- gas-phase silylation CoCp2 + SiH4 → Co(SiH3)Cp + CpH: PW6B95-D3(BJ)//ωB97X-D3(BJ) (remark: not checked against measurements) enthalpy of activation at 298 K relative to the separated reactants on the quartet path 164.6 kJ/mol
- homogeneous gas-phase protolytic reaction between BBr<sub>3</sub> and HCOOH producing BBr<sub>2</sub>OCHO and HBr: CCSD(T)//ωB97X-D3(BJ) (remark: the same calculation in ωB97M-V missed its lab check on activation energies; its basis overbinds saddles with such heavy atoms, so the barrier is probably too low) activation enthalpy ΔH‡ at 298 K for the singlet pathway from isolated reactants -9.6 kJ/mol
- the gas-phase abstraction Ru(dmbd)(CO)3 + CH3 → Ru(CH3C(CH2)C(CH2)CH2)(CO)3 + CH4, dmbd: 2,3-dimethylbutadiene: PW6B95-D3(BJ)//ωB97X-D3(BJ) (remark: the same calculation in ωB97M-V missed its lab check on activation energies) enthalpic barrier at 298 K from infinitely separated reactants along the doublet reaction path 32.1 kJ/mol
- gas-phase reaction MoOCl4 + Si(CH3)(OSiH3)3 → MoO(CH3)Cl3 + SiCl(OSiH3)3, second reactant: a molecular model of a methyl; surface modeled: a low-k organosilicate: PW6B95-D3(BJ)//ωB97X-D3(BJ) (remark: not checked against measurements) activation enthalpy ΔH‡ at 298 K for the singlet pathway from isolated reactants 155.0 kJ/mol
- gas-phase reaction Si2H6 + NH3 → SiH2(SiH3)(NH2) + H2: ωB97M-V//PBE0-D3(BJ) (remark: not checked against measurements; the barrier from the reactants' complex may be much higher) single-step enthalpy of the transition state relative to separated reactants at 298 K 160.5 kJ/mol, ΔG‡ (298 K, 1 bar), one step, relative to separated reactants 201 kJ/mol, ΔG‡ (500 K, 1 bar), one step, relative to separated reactants 228 kJ/mol, ΔG‡ (700 K, 1 bar), one step, relative to separated reactants 255 kJ/mol
- bimolecular gas-phase addition step SiH<sub>4</sub> + VOCl<sub>3</sub> → V(SiH<sub>3</sub>)(OH)Cl<sub>3</sub>: r²SCAN-D4//ωB97X-D3(BJ) (remark: not checked against measurements) activation enthalpy ΔH‡ at 298 K for the singlet pathway from isolated reactants 162.0 kJ/mol
- gas-phase reaction Mo(cyclo[CH2CHCHCHCHCHCH])(CO)2 + Si(NH2)4 → MoH(cyclo[CH2CHCHCHCHCHCH])(NHSi(NH2)3)(CO)2, second reactant: a molecular model of an amino group; surface modeled: silicon nitride: PBE0-D3(BJ)//ωB97X-D3(BJ) (remark: not checked against measurements) activation enthalpy ΔH‡ at 298 K for the singlet pathway from isolated reactants 15.1 kJ/mol
- gas-phase reaction SiCl3(NHEt) → SiHCl3 + HN=CHMe: PBE0-D3(BJ) (remark: not checked against measurements) ΔH‡_298K for a single step 286.7 kJ/mol, ΔS‡ (298 K, 1 bar), one step -10 J/(mol K)